## aluminum (Fm-3m, #225), B_i-O_i defect pair, 108 atoms in the defect-free supercell
r²SCAN results
remark: not checked against measurements
binding energy of the lowest-energy configuration found (positive = attractive): 0.202 eV

## monoclinic arsenic triselenide, Ge-on-Se substitution, 2-fold As-coordinated 4e site, d_avg = 2.43 Å, each μ fixed at its elemental-phase value
HSE results
remark: not checked against measurements
midgap formation energy: 1.57 eV
ground-state defect charge for E_F − E_V = E_g/2: 0.00 e
E_form at the VBM (q = +2): 0.55 eV
E_form at the VBM (q = 0): 1.57 eV
E_form at the VBM (q = -1): 2.85 eV
E_form at the VBM (q = -2): 4.36 eV

## dinickel silicide (Pnma, #62), interstitial F
PBEsol + defect scattering theory results
remark: not checked against measurements
orientationally averaged specific residual resistivity (dilute limit): 23.3 μΩ cm per at.%

## the gas-phase dissociation SiF(NMe2) → Si(NMe2) + F
CCSD(T)//ωB97X-D3(BJ) results
remark: not checked against measurements
dissociation energy at 0 K: 6.32 eV

## a-In2O3, In atom (bonded to 5 O; 3.81 Å from the defect) at an O vacancy (charge +2; the missing O was bonded to 3 In; nearest metals In at 2.2 Å, In at 2.4 Å, In at 2.6 Å, In at 3.2 Å and In at 3.6 Å)
r²SCAN results
remark: such values missed their lab check, which had only other elements; a learned potential made the glass; the sign means little, as η is near 1
nuclear quadrupole interaction constant C_Q(¹¹⁵In): -219 MHz
electric field gradient asymmetry parameter: 0.91

## AB-type thermal ALD of Rh on Rh(111) (A = [RhCl(PF3)2]2, B = N2O), doses: 10 Pa for 2 s then 100 Pa for 10 s, with 5 s purges
a mean-field microkinetic model on rev-vdW-DF2 (worse than guessing on published processes) results
remark: this model missed its lab check; no growth of Rh; that may be false, as this functional puts deposition too far uphill
net Rh growth per cycle at 100 °C: 0.00 atoms/nm²

## hexagonal gallium nitride, H-on-N substitution
r2SCAN with HSE06 band edges results
0–0 transition energy for hole capture starting from charge state 0: 2.00 eV
Franck–Condon shift for hole capture at charge 0: 0.92 eV
emission FWHM at 300 K for hole capture in charge state 0: 0.63 eV

## reaction Ta((CH3)3CN)(N(CH3)2)3(g) + 2 SiH2I2(g) → TaSi2(s) + CH3C(CH2)CH3(g) + 2 CH3NCH2(g) + 2 HCN(g) + 7/2 H2(g) + 4 HI(g)
RPBE//rev-vdW-DF2 results
remark: this method missed its lab check, putting depositions too far uphill
electronic energy change of the reaction, ΔE: 7.89 eV
reaction Gibbs energy at 200 °C with all gaseous species at partial pressures of 1 bar: 0.40 eV
reaction Gibbs energy at 300 °C with all gaseous species at partial pressures of 1 bar: -0.90 eV
reaction Gibbs energy at 400 °C with all gaseous species at partial pressures of 1 bar: -2.21 eV

## NiSi (Pnma), randomly placed Ni atoms on Si sites, 12.0 per 100 lattice sites, or 24% of the Si sites
GGA-PBEsol results
remark: the lattice partly rebuilt itself on relaxing; a cell changed shape, which a film might not allow
root-mean-square displacement of atoms from their ideal lattice positions: 0.61 Å
largest principal strain against the perfect crystal at equal volume (in any cell, uncertain by up to 2 points): 25.8 %

## a 4-atom Ru cluster on monolayer 1T-HfS2, lowest form found, unreacted with the surface
HSE06+D3(BJ)//r2SCAN+rVV10 results
remark: the same calculation in r2SCAN+rVV10 missed its lab check; rests on an intact structure that is metastable against reacting with the surface; the flat form isn't level
energy per atom to break the cluster up completely into isolated adatoms on the surface: -0.01 eV
mean adsorption energy per atom relative to free atoms (positive = exothermic): 4.24 eV

## dissociation of adsorbed Al(CH3)2F into adsorbed Al(CH3)2 and F on Ru(0001)
harmonic transition-state theory on rev-vdW-DF2 results
remark: this method missed its lab check on barriers; only an estimate, as no saddle converged; a reactant or product has no intact minimum
log10 of the reverse reaction rate per site in s⁻¹ at unit coverages and 300 °C: 11.9

## amorphous SiO2 with 4.1 OH/nm², reaction [C2H2N3]* + HfCl4 → Cl* + [C2H2N3]HfCl3 at a full inhibitor layer of 1,2,4-triazole (bound by triazole + OH* → C2H2N3* + H2O; 3.4 per nm²), 1.45 nm² periodic slab, gas held at 10 Pa
transition-state theory on rev-vdW-DF2//r2SCAN+rVV10 results
remark: not checked against measurements; one patch of a glass that a learned potential made; the slab has a lower form; with estimated vibrations
Arrhenius activation energy for desorption of the gaseous product at 250 °C: 0.80 eV
250 °C desorption rate constant of the gaseous product, as log10(k/s⁻¹): 11.5

## bare Cu(111) slab, reaction RuO4 → RuO3* + O* at a full inhibitor layer of ethanol (bound by EtOH → C2H5O* + ½ H2; 4.7 per nm²), simulation cell cross-section 1.48 nm²
optB88-vdW//r2SCAN+rVV10 results
remark: not checked against measurements; the inhibitors move aside, over an unknown barrier
E(adsorbed products) − E(separated reactants): -2.26 eV

## germanium-I, interstitial As
r2SCAN with HSE06 band edges results
remark: an unsure finite-size correction; a lower state may be missing; a charge may not be stable; this method missed its lab check on levels
0–0 transition energy for hole capture starting from charge state -1: 0.38 eV
Franck–Condon shift for hole capture at charge -1: 0.12 eV
mean phonon energy ħω for hole capture at q = -1: 24 meV
lower limit on the Huang–Rhys factor for hole capture by a center of charge -1: 5.0
classical barrier height E_b for nonradiative h⁺ capture at q = -1: 0.14 eV
emission FWHM at 300 K for hole capture in charge state -1: 0.19 eV

## gas-phase dissociative ionization e⁻ + GeHMeCl2 → GeHCl2⁺ + CH3 + 2 e⁻
B2GP-PLYP-D3(BJ)//ωB97X-D3(BJ) results
remark: not checked against measurements
thermochemical onset at 0 K: 11.50 eV

## Nb adatom on a free-standing 1H-MoSe2 monolayer with two neighbouring V_Se2 column vacancies, top and bottom Se missing in each
r2SCAN+rVV10 results
remark: not checked against measurements; a trap on the path costs more to leave; leaving the opening costs more
penetration barrier through the sheet from the landing site: 0.56 eV

## single gas-phase pair of neutral Cr and Pd atoms, lowest electronic state found, relative to the separated-atom limit
scalar-relativistic ωB97M-V results
remark: not checked against measurements
interatomic potential at 0.6 Å: 1001.4 eV
interatomic potential at 0.7 Å: 549.5 eV
interatomic potential at 0.8 Å: 314.9 eV
interatomic potential at 0.9 Å: 188.1 eV
interatomic potential at 1 Å: 115.6 eV
interatomic potential at 1.1 Å: 71.72 eV

## rutile TiO2 with 2 In for Ti and 2 Sb for Ti in 8 formula units, lowest arrangement found, stress-free, space group C2/m
DD-PBE0 on r2SCAN+rVV10 geometries results
remark: not checked against measurements
calculated band gap: 3.45 eV

## gas-phase dissociative electron attachment e⁻ + GeMe3(OPh) → GeMe2(OPh) + CH3⁻
r2SCAN-D4//ωB97X-D3(BJ) results
remark: not checked against measurements
thermochemical onset at 0 K: 3.24 eV

## YNi4Si (Cmmm, #65), orientation-averaged, single crystal, fully diffuse surfaces, a < b
PBEsol + a Boltzmann size-effect model results
remark: not checked against measurements; its bulk resistivity comes from a calculation that missed its lab check
295 K resistivity of a 5 nm-thick film: 26.1 μΩ-cm
295 K resistivity of a 10 nm-thick film: 20.5 μΩ-cm
295 K resistivity of a 20 nm-thick film: 17.6 μΩ-cm
295 K resistivity of a 50 nm-thick film: 15.9 μΩ-cm

## diamond cubic Si (Fd-3m), interstitial Fe next to interstitial H, net spin 3 μB at charge +2 and 2 μB at charge +1, in a metastable form at charge +2
HISS results
remark: such values missed their lab check
Franck–Condon shift d_FC in charge state +2, from the geometry of charge state +1: 0.32 eV
mean number of phonons emitted (Huang–Rhys factor) on relaxing in charge state +2 from the charge +1 geometry: 20
ħω_eff, charge state q = +2, along the +2/+1 configuration coordinate: 16 meV
Franck–Condon shift d_FC in charge state +1, from the geometry of charge state +2: 0.40 eV
mean number of phonons emitted (Huang–Rhys factor) on relaxing in charge state +1 from the charge +2 geometry: 13
ħω_eff, charge state q = +1, along the +2/+1 configuration coordinate: 31 meV

## anatase titanium dioxide (I41/amd, #141), Al-on-Ti substitution, charge +1, spin 1, about Cs symmetry, nucleus: Al with 6 O at 1.87 to 2.06 Å, part of the defect, 1.98 Å from the atom with the most spin
DD-PBE0 on HSE06 geometries results
remark: a lower, rearranged state exists; the isotropic part lacks core polarization
isotropic component of the aluminum-27 hyperfine interaction: -15.1 MHz
²⁷Al dipolar hyperfine coupling b (A_∥ = a_iso + 2b): -0.50 MHz

## Sc3SnB (Pm-3m, #221), crystal structure from r2SCAN
HSE06 + Boltzmann transport with a constant mean free path results
remark: the same calculation in r2SCAN missed its lab check; the mean Hall coefficient's sign depends on the scattering that is assumed
n_H(295 K) from the magnitude of the mean Hall coefficient: 2.30 ×10²² cm⁻³
Hall mobility μ_H at 295 K per nanometer of mean free path: 0.350 cm²/(V s)

## SiHCH3 adsorbed on the TiSi2 (131) facet terminated by silicon and titanium (C54 structure, a axis shortest, c axis longest)
RPBE//rev-vdW-DF2 results
remark: the same calculation in rev-vdW-DF2 missed its lab check
reaction energy to form it from the gases CH4, SiH4 and H2: -0.48 eV

## Sr/Ti co-substituted wurtzite AlN with cation-site fractions of 12.5% Sr and 12.5% Ti, fully relaxed, single Al36Sr6Ti6N48 SQS, single domain
r²SCAN results
remark: the same calculation in r2SCAN+rVV10 missed its lab check
d33: 6.3 pm/V
d31: -2.6 pm/V
d15: -3.6 pm/V
thin-film piezoelectric coefficient d33,f along c, substrate-clamped: 4.34 pm/V

## P occupying an interfacial Si site in the coherent C54 TiSi2(001)/O-terminated α-quartz SiO2(0001) heterostructure, solute coverage of one atom per 0.59 nm², surface unit cells matched 1:1, relative rotation 0.1°, -2.9% and -3.4% strain on SiO2, a < b < c setting
RPBE results
remark: not checked against measurements; an idealized interface, with no sites tried inside the SiO2
ΔE_seg for the lowest-energy segregation site, bulk TiSi2 substitutional reference (negative = attractive): -0.34 eV

## silicon–bromine bond hydrolysis in SiH3-Br by liquid water, pure water, 3 explicit water molecules added, via the associative pathway
r2SCAN-D4/SMD//B3LYP-D4 results
remark: this method missed its lab check
relative Gibbs energy of the pre-reactive complex (25 °C, separated reactants as zero): 20.6 kJ/mol
G(adduct intermediate) − G(separated reactants) at 25 °C: 3.0 kJ/mol
G(TS2) − G(separated reactants) for Si–Br bond breaking with H transfer at 25 °C: 5.5 kJ/mol
Gibbs free energy of the product complex relative to the separated reactants at 25 °C: -30.6 kJ/mol

## the reaction Al(CH3CH(CH2)CH3)2(Me-amd)* → Al(CH3CH(CH2)CH3)(Me-amd)* + CH3CH(CH2)CH3* on Al/Sc-terminated Al3Sc(111), Me-amd: N,N'-dimethylacetamidinate
harmonic transition-state theory on rev-vdW-DF2 results
remark: this method missed its lab check on barriers
log10 k_fwd (s⁻¹) at 200 °C: 5.5
log10 k_fwd (s⁻¹) at 300 °C: 6.7
log10 k_fwd (s⁻¹) at 400 °C: 7.5
log10 of the reverse reaction rate per site in s⁻¹ at unit coverages and 300 °C: 1.6
reactive sticking coefficient at 300 °C (log10): -1.1

## MeNH2 adsorbed on bare RuAl(110), molecular adsorption, coverage 1.00 nm⁻²
r2SCAN+rVV10 results
remark: this method missed its lab check
adsorption energy, defined as E(adsorbate/surface) − E(surface) − E(free adsorbate): -1.36 eV

## AlN(0001) with three NH2 and one NH3 per four surface Al atoms, reaction N-H* + HfCp(OMe)3 → N-Hf(C5H5)(OMe)2* + MeOH (HfCp(OMe)3 = (cyclopentadienyl)trimethoxohafnium), 1.00 nm² periodic slab, gas held at 10 Pa
transition-state theory on rev-vdW-DF2//r2SCAN+rVV10 results
remark: this method missed its lab check on sticking probabilities; a lower path may exist; the polar slab has an unscreened field
log10 of the net rate per site in s⁻¹ at 150 °C, ignoring competing reactions: -14.5
log10 of the net rate per site in s⁻¹ at 250 °C, ignoring competing reactions: -12.8
log10 of the net rate per site in s⁻¹ at 350 °C, ignoring competing reactions: -11.6
log10 of the net rate per site in s⁻¹ at 450 °C, ignoring competing reactions: -10.7

## oxidative attack of H2O2 on the Si–Si bond of Si(SiH3)2(OH)–SiH3 (a cluster representing silicon) in water, multistep oxidation in 1 M etchant with 6 extra explicit solvent waters
ωB97M-V/C-PCM//B3LYP-D4 results
remark: this method missed its lab check
Gibbs free energy barrier at 25 °C (largest rise from the reactants or any preceding minimum): 94.7 kJ/mol
common logarithm of the transition-state theory (TST) rate per bond per second in 1 molar etchant at 25 °C: -3.8

## amorphous mixed oxide of indium, gallium and zinc in the atomic proportions 2:1:1, O atom (bonded to 2 In and 1 Ga; 3.26 Å from the defect) at an O vacancy (charge +2; the missing O was bonded to 2 In and 1 Zn; nearest metals In at 2.2 Å, Zn at 2.4 Å, In at 2.4 Å, In at 3.1 Å and Zn at 3.2 Å)
r²SCAN results
remark: such values missed their lab check; a learned potential made the glass
¹⁷O quadrupole coupling constant (C_Q): 5.49 MHz
electric field gradient asymmetry parameter: 0.32